r2SCAN gives hexagonal zinc metatitanate a calculated minimum vertical gap between the valence and conduction bands of 3.50 eV. Experiment gives it a band gap of 3.1 eV.